DFT results

When alpha-magnesium bismuthide is calculated with DFT-PBE, the unit cell dimension a is 4.714 Å, the c is 7.419 Å, the ρ_calc is 5.709 g/cm³, the mean distance to the closest neighbouring atom is 2.992 Å and the minimum distance between any two atoms is 2.946 Å. Experiment gives Mg3Bi2 (P-3m1) a = 4.68 Å (α hP5) and a density of 5.945 g/cm³ (298 K).
When Sn₂Ge₅Si [R3m] is calculated with DFT-PBEsol, the unit cell dimension a is 4.152 Å and the c is 40.66 Å.
When W₂Mo₂SSe₇ [Pm] is calculated with r2SCAN+D3(BJ), the unit cell dimension a is 5.689 Å, the cell length b is 3.285 Å and the c is 12.97 Å.
When an antimony-for-tin substitution in Sn₂GeSiO₈ [Cmmm] (substituted fraction x = 1/4) is calculated with DFT (r2SCAN), the unit cell dimension a is 6.396 Å, the cell length b is 6.502 Å, the c is 6.042 Å, the mean dopant–neighbour distance over the 6 closest atoms is 2.058 Å and the change in cell volume per atom is 1.739 %.
We ran DFT-PBE on an aluminum-for-germanium substitution in VGe₃ [Pm3̄n] (substituted fraction x = 1/24) and found that its unit cell dimension a is 5.087 Å, its mean dopant–neighbour distance over the 14 closest atoms is 2.938 Å and its change in cell volume per atom is -0.402 %.
When InGaSb₂ [Pmn2₁] is calculated with DFT (r2SCAN), the unit cell dimension a is 4.484 Å, the cell length b is 8.992 Å, the c is 6.326 Å, the ρ_calc is 5.574 g/cm³, the mean distance to the closest neighbouring atom is 2.695 Å and the minimum distance between any two atoms is 2.654 Å.
When a tin-for-titanium substitution in HfTiN₂ [Pmmn] (substituted fraction x = 1/8) is calculated with DFT (r2SCAN), the unit cell dimension a is 3.136 Å, the cell length b is 4.429 Å, the c is 6.228 Å, the mean dopant–neighbour distance over the 6 closest atoms is 2.195 Å and the change in cell volume per atom is 1.766 %.
When a nitrogen-for-sulfur substitution in alpha-mercuric sulfide (substituted fraction x = 1/12) is calculated with PBE+D3(BJ), the unit cell dimension a is 4.156 Å, the c is 9.452 Å, the mean dopant–neighbour distance over the 2 closest atoms is 2.112 Å and the change in cell volume per atom is -1.202 %.
We ran DFT-PBE on silicon clathrate VIII and found that its unit cell dimension a is 10.10 Å.
We ran DFT-PBE on Al substituting for Ni in NiO [Fm-3m] (1 in 16) (remark: not the ground state) and found that its unit cell dimension a is 4.216 Å, its mean dopant–neighbour distance over the 6 closest atoms is 1.946 Å and its change in cell volume per atom is 0.260 %.
We ran DFT-PBE on a gallium-for-silicon substitution (site 1 of 5) in SnSi₅ [P3m1] (substituted fraction x = 1/20) and found that its unit cell dimension a is 3.992 Å, its c is 9.916 Å, its mean dopant–neighbour distance over the 4 closest atoms is 2.477 Å and its change in cell volume per atom is 0.285 %.
When a bismuth-for-tin substitution in SnGeS₂ [Pmn2₁] (12.5% Bi-doped) is calculated with rev-vdW-DF2, the unit cell dimension a is 3.846 Å, the cell length b is 11.14 Å, the c is 4.218 Å, the mean dopant–neighbour distance over the 3 closest atoms is 2.719 Å and the change in cell volume per atom is -0.615 %.
We ran DFT (r2SCAN) on Pb substituting for In (5-fold site) in In2O3 [R3m] (1 in 14) and found that its unit cell dimension a is 3.529 Å, its c is 18.94 Å, its mean dopant–neighbour distance over the 5 closest atoms is 2.143 Å and its change in cell volume per atom is 1.457 %.
When Ni₂AgSn [Fm3̄m] is calculated with DFT-PBEsol, the unit cell dimension a is 6.087 Å, the ρ_calc is 10.13 g/cm³, the mean distance to the closest neighbouring atom is 2.636 Å and the minimum distance between any two atoms is 2.636 Å.
When rock-salt ZrC [Fm-3m] is calculated with DFT-PBE, the unit cell dimension a is 4.701 Å, the ρ_calc is 6.599 g/cm³, the mean distance to the closest neighbouring atom is 2.351 Å and the minimum distance between any two atoms is 2.351 Å. When it is measured, a = 4.695 Å (NaCl (B1) type) and the density is 6.44 g/cm³ (given as specific gravity).
We ran DFT (r2SCAN) on N substituting for O (site 1 of 2) in Mg2SiO4 [P-3m1] (1 in 24) and found that its unit cell dimension a is 5.938 Å, its c is 4.811 Å, its avg. dopant–NN distance is 1.677 Å and its change in cell volume per atom is 0.671 %.